Simulation summary

crystal, symmetry, case, functional, remark, result, measured
Li₂CN₂, I4/mmm, -, HSE, -, calculated Eg^dir 4.87 eV; mass per unit volume 1.54 g/cm³; energy relative to the most stable decomposition products -326 meV/atom, density 1.51 g/cm³ (tetragonal)
Pd₂TeCl₂, C2/c, -, r²SCAN+rVV10, without LO-TO splitting, maximum zone-center phonon frequency (no LO-TO splitting) 319 cm^-1, -
Y₂RuAl, Fm3̄m, -, "a learned potential, quasi-harmonic to first order, on a structure that the potential relaxed and DFT didn't", -, direction-averaged linear CTE at 300 K (MLIP) 9.1 ppm/°C; average coefficient of linear thermal expansion between 300 and 1000 K from a machine-learned interatomic potential 9.4 ppm/°C; mean Grüneisen constant at 300 K using a machine-learned force field 1.34; thermal pressure coefficient at 300 K from a machine-learning potential 2.47 MPa/K; linear thermal expansion coefficient along the a axis at 300 K from a machine-learning potential 9.1 ppm/°C; coefficient of thermal expansion in the b direction at 300 K calculated with a machine learning interatomic potential 9.1 ppm/°C, -
rhombohedral LaAlO₃, -, -, r²SCAN, without LO-TO splitting, maximum zone-center phonon frequency (no LO-TO splitting) 767 cm^-1, -
NH₄AgCl₄, P4̄, -, r²SCAN+rVV10, -, magnetic moment per atom 0.0 μ_B/atom, -
YAgS₂, P3̄m1, -, r²SCAN+rVV10, -, formation energy from the elements -1.5 eV per atom, -
RbWCl6, R-3, -, r²SCAN+rVV10, -, largest atom-resolved magnetic moment 0.58 Bohr magnetons; net magnetization 0.00 T; FM stabilisation energy against the most favourable competing order -1 meV per magnetic atom, -
CsNbO₃, C2/m, -, r²SCAN, -, ω_max(Γ) without LO-TO splitting 833 cm^-1; position of the strongest Raman peak between 120 and 400 cm⁻¹ 242 cm^-1; scattering efficiency S of the strongest band at Raman shifts from 120 to 400 cm⁻¹ 138.8 10⁻⁹ per cm and steradian; combined scattering efficiency of all Raman peaks from 120 to 400 cm⁻¹ (longitudinal optical phonons omitted) 498.4 10⁻⁹ per cm and steradian; area of the dominant Raman band in the 120–400 cm⁻¹ window normalised to the whole-spectrum area 12 %, -
Na3Hg6Sn4F23, C2, -, r²SCAN, -, formation energy from the elements -2.3 eV per atom, -
Li11BiO7, C2/c, -, r²SCAN, -, mass per unit volume 3.69 g/cm³; energy relative to the most stable decomposition products 34 meV/atom; atomization energy per atom 3.96 eV per atom, -
BaCaTi2O6, Pmc21, -, r²SCAN, -, formation energy from the elements -3.4 eV per atom, -
SrPd2As2, I4/mmm, -, r²SCAN, -, "electrical resistivity due to phonon scattering at 300 K in the direction of highest conductivity, calculated with r²SCAN 19.15 μΩ cm; resistivity anisotropy ρ_max/ρ_min (r2SCAN) 2.19; phonon-limited resistivity at 77 K from the Ziman formula (r2SCAN) 6.41 μΩ cm; temperature coefficient of resistivity (TCR) due to electron-phonon scattering at 300 K, calculated with r2SCAN 0.344 % per K; Drude mean free time of electrons at 300 K from the r2SCAN functional 7.0 fs; plasma energy ħω_p (r2SCAN) 4.84 eV", -
Sc₃Ta₃O₂Se₁₀, P1̄, -, r²SCAN+rVV10, -, mass per unit volume 6.12 g/cm³; energy relative to the most stable decomposition products 109 meV/atom; atomization energy per atom 5.48 eV per atom, -
SnS, P4/nmm, -, r²SCAN+rVV10, -, magnetic moment per atom 0.0 μ_B/atom, -
Tl₄(I₂)(IO₃)₂I₂, C2/m, -, r²SCAN+rVV10, -, magnetic moment per atom 0.0 μ_B/atom, -
Hg₄SbCl₅, P1, -, HSE, -, calculated band gap 1.7 eV, -
LiBaAlF₆, F4̄3m, -, r²SCAN, -, calculated Eg^dir 8.80 eV, -
perovskite CaNiH₃, -, -, r²SCAN, -, "electrical resistivity due to phonon scattering at 300 K in the direction of highest conductivity, calculated with r²SCAN 2.64 μΩ cm; resistivity anisotropy ρ_max/ρ_min (r2SCAN) 1; phonon contribution to the electrical resistivity at 77 K (Ziman formula) 0.13 μΩ cm; temperature coefficient of resistivity (TCR) due to electron-phonon scattering at 300 K, calculated with r2SCAN 0.80 % per K; Drude mean free time of electrons at 300 K from the r2SCAN functional 67.9 fs; plasma energy ħω_p (r2SCAN) 5.23 eV", -
SnGeF4, P2/c, -, optB86b-vdW, -, volume 17 Å^3/atom, -
MoO₃, C222₁, -, r²SCAN+D4, -, mass per unit volume 3.62 g/cm³; energy relative to the most stable decomposition products 104 meV/atom, "MoO3 (rhombic, Pnma): density 4.7 g/cm³"
Ca3PdPt2Cd3, P-62m, -, r²SCAN, -, r2SCAN resistivity of a square wire of width 8 nm at 300 K 24.4 μΩ cm, -
CaC6, R-3m, -, r²SCAN, -, mass per unit volume 2.57 g/cm³; energy relative to the most stable decomposition products 37 meV/atom; atomization energy per atom 6.89 eV per atom; density of states at the Fermi level 0.20 per eV per atom, -
CsBiF6, R-3, -, r²SCAN, -, calculated Eg^dir 4.09 eV, -
LuSe₃, Cmcm, -, r²SCAN+rVV10, -, volume 22 Å^3/atom, -
Ta₆Cu₄Ga₃, Pnma, -, r²SCAN, -, current spin polarization (I_maj − I_min)/(I_maj + I_min) 0.0 %; min. plasma freq. over all directions 1.39 eV; maximum plasma frequency over all directions 1.84 eV; ρλ product 36.3 10⁻¹⁶ Ω m²; resistivity–mean free path product along the most favorable axis 27.6 10⁻¹⁶ Ω m²; resistivity–mean free path product along the least favorable axis 47.4 10⁻¹⁶ Ω m², -
tetragonal YC₂, I4/mmm, compare: mixture, LDA against the same mixture, -, formation energy with respect to competing phases (LDA) 78 meV/atom, -
CaHF, F-43m, -, r²SCAN+rVV10, -, calculated band gap 5.1 eV, -
Mg₃CuAl₃Si₂, P6̄2m, -, GGA-PBEsol, -, PBEsol temperature derivative of pressure at constant volume and 300 K 3.70 MPa/K, -
CaCdPCl, P3̄m1, -, "r²SCAN+rVV10 with independent particles and HSE06's gap, at long wavelengths", -, static birefringence Δn (IPA) 0.083; static refractive index in the independent-particle approximation 2.47, -
PbTeO₃, P2₁/c, -, r²SCAN, -, magnetic moment per atom 0.0 μ_B/atom, -
Rh₃TlInSe₂, R3̄m, -, r²SCAN, -, volume 19 Å^3/atom, -
CaPdSb, Pnma, "wavelength: 633, thickness: 10", GGA-PBE, -, "minimum principal-axis plasma energy ħω_p,min 2.99 eV; R at 633 nm 36 %; localized surface plasmon resonance quality factor −ε1/ε2 at 633 nm 0.00; L* 70; a* value -3; CIELAB yellow-blue coordinate b* -3", -